* CuAl2 (space group I4/mcm, no. 140), Ti_Al-N_i pair, θ-phase, 96 lattice sites per supercell, pair distance 1.92 Å, sharing 1 host neighbour, N sitting next to 3 Al atoms: r2SCAN meta-GGA (remark: not checked against measurements; may not be converged with the k-mesh) pair binding energy (positive when binding is favorable) -0.001 eV
* a single V adatom on Ir(111): RPBE (remark: the same calculation in r2SCAN+rVV10 missed its lab check on metal adatoms) energy change on adsorbing an isolated atom on the surface (negative if bound) -5.011 eV
* amorphous In-Zn-O with In:Zn = 1:2, In atom (bonded to 6 O; 2.74 Å from the defect) at interstitial H (charge +1; as a hydroxyl; nearest metals Zn at 2.2 Å, In at 2.5 Å, In at 2.7 Å, Zn at 2.8 Å and Zn at 2.9 Å): HSE06 on r²SCAN geometries (remark: such values missed their lab check, which had only other elements; a learned potential made the glass) ¹¹⁵In nuclear quadrupole coupling constant (C_Q) -308 MHz
* an extra Sb atom in amorphous MoN, relaxed from the largest voids, mean over sites: r2SCAN meta-GGA (remark: this method missed its lab check; a learned potential made the glass; some hops end in hardly any well; single hops understate the barrier to diffusion) lowest hopping barrier (single jump) 2.24 eV
* amorphous In-Ga-Zn oxide (In:Ga:Zn = 2:1:3), In atom (bonded to 5 O; to 6 O without the defect; 2.56 Å from the defect) at an O vacancy holding two H (charge +2; as one H on metal and a hydroxyl; the missing O was bonded to 3 In and 1 Zn; nearest metals In at 2.1 Å, In at 2.1 Å, Zn at 2.5 Å, In at 2.6 Å and Zn at 3.2 Å): HSE06 on r²SCAN geometries (remark: such values missed their lab check, which had only other elements; a learned potential made the glass) ¹¹⁵In nuclear quadrupole coupling constant (C_Q) -288 MHz
* WC (space group P-6m2, no. 187), Rh diffusion by exchange with a vacancy, occupying the C lattice site, associated with a missing C atom: PBEsol on r²SCAN geometries (remark: not checked against measurements; an upper bound; activation energies built on it missed their lab check) in-plane migration barrier, (001) plane 3.67 eV, E_m (3D), upper bound 5.15 eV, highest transition-state energy among the impurity hops, referenced to the ground-state impurity–vacancy complex 1.18 eV
* tetragonal SrTiO3 (space group I4/mcm, no. 140), Ni_Ti, net spin moment: 1 μB for charge -1, 2 μB for charge -2: HSE06 + one-dimensional multiphonon theory (remark: one charge is never the lowest (negative U); a lower electronic state was found; depends on the cell's size; may include a distortion of the host itself; depends on where the coupling is taken; such values missed their lab check badly, and real capture can be far faster) electron capture cross section by direct multiphonon emission at room temperature for the defect in charge state -1 3.6e-18 cm², electron capture cross section by direct multiphonon emission at 150 K for the defect in charge state -1 1.3e-18 cm², electron capture cross section by direct multiphonon emission at 450 K for the defect in charge state -1 9.7e-18 cm², direct multiphonon electron capture coefficient at room temperature for the defect in charge state -1 4.1e-11 cm³/s, E_a of the electron capture cross section around 300 K, defect initially in charge state -1 0.06 eV
* OH-terminated amorphous SiO2 (4.1 OH nm⁻²), reaction O-H* + O-Y(MeCp)2* → (O)2Y(MeCp)* + MeCpH (later ligand exchange; following O-H* + Y(MeCp)3 → O-Y(MeCp)2* + MeCpH; the grafted Y is bonded to one O and one OH of the surface), A_cell = 1.45 nm²: RPBE//r²SCAN+rVV10 (remark: r2SCAN+rVV10 missed its lab check on barriers; one patch of a glass that a learned potential made; the path ends above the lowest product, and the step's own rise may be far lower) overall E_a (max. rise from any state to a later state, incl. desorption) 0.83 eV